DFT results

| Crystal | Space group | Method | Result |
|---|---|---|---|
| AlAs3Ga2InSb | Amm2 | r2SCAN+SOC | volume 25.7 Å³/atom |
| Al5N6Sc | P3m1 | TPSS | hole conductivity effective mass (directional harmonic mean) 1.400 m_0 |
| BeNaP | P-6m2 | PBEsol | electron band mass 0.39 m_0 |
| CaCdF4 | I4_1/amd | DSH | calculated min. direct gap 9.889 eV |